Computed values

We ran r2SCAN on a (001) slab of ErGeTi (space group P4/nmm, #129) (Er-terminated, with Ge beneath) and found that its γ_surf is 0.88 J/m^2.